Simulation summary

Formula; Space group; Functional; Remark; ω_max(Γ) [cm⁻¹]
tetragonal Pt₂PdCu₃; P4/mmm, No. 123; EAM (force field); without LO-TO splitting; 241
tetragonal Ta₅Mo₂; I4/mmm, No. 139; MACE-MPA-0 (machine-learned potential); without LO-TO splitting; 214
orthorhombic LaYCo₂; Amm2, No. 38; PET-OMat-S (machine-learned potential); without LO-TO splitting; 211
BaLaNO; Pca21; PBEsol; without LO-TO splitting; 511
rhombohedral Mn₂Fe₂Co; R3m, No. 160; SevenNet-l3i5 (machine-learned potential); without LO-TO splitting; 563
tetragonal ordered Ta₃W₀.₅Mo₀.₅; I4/mmm, No. 139; SevenNet-l3i5 (machine-learned potential); without LO-TO splitting; 185
orthorhombic Ca₂MgNi₂; Immm, No. 71; PBEsol; without LO-TO splitting; 260
tetragonal Sc₄RuCo; I422, No. 97; PBEsol; without LO-TO splitting; 256